{"compound": "GaSb", "space_group": "F-43m", "system": "struck Sb lattice atom, T = 0 K, 144 atoms, CN = 4 (Ga), initial velocity along [-0.2 -1 -0.57], 29° off the PKA→bonded neighbor vector, impact parameter b = 1.3 Å to Ga 2.3 Å ahead", "method": "r²SCAN molecular dynamics", "remark": "not checked against measurements; from the kinematics of one head-on collision with a free atom", "minimum xenon ion kinetic energy to reach the recoil threshold for any stable defect [eV]": 13.7, "threshold electron energy for any lasting knock-on damage [keV]": 508}
{"compound": "InGaAs2", "system": "recoiling Ga atom, CuAu-ordered zinc blende structure, bonded to 4 As, 144-atom cell at 0 K, kicked along [-0.75 1 0.93], 65° from pointing at a bonded neighbour, on a line that passes 2.0 Å from the In atom 3.6 Å ahead", "method": "r²SCAN molecular dynamics", "remark": "not checked against measurements; from the kinematics of one head-on collision with a free atom", "minimum xenon ion kinetic energy to reach the recoil threshold for any stable defect [eV]": 8.75, "threshold electron energy for any lasting knock-on damage [keV]": 209}
{"compound": "SiC", "space_group": "P63mc", "system": "recoiling C atom, 4H polytype, on one of the polytype's inequivalent sites, bonded to 4 Si, 192-atom cell at 0 K, kicked along [0.01 0.04 -0.05 1], 69° from pointing at a bonded neighbour, on a line that passes 0.1 Å from the Si atom 3.1 Å ahead", "method": "r²SCAN molecular dynamics", "remark": "not checked against measurements; from the kinematics of one head-on collision with a free atom", "minimum xenon ion kinetic energy to reach the recoil threshold for any stable defect [eV]": 210, "threshold electron energy for any lasting knock-on damage [keV]": 278}